| compound | symmetry | theory | mean Bader basin volume V$_{Bader}$ of Li [Å3] | mean Bader basin volume V$_{Bader}$ of Tc [Å3] | mean Bader basin volume V$_{Bader}$ of Ga [Å3] | mean Bader basin volume V$_{Bader}$ of H [Å3] |
|---|---|---|---|---|---|---|
| monoclinic Ga1 H6 Li2 Tc1 | No. 8 | r²SCAN | 3.8 | 17.0 | 22.8 | 9.9 |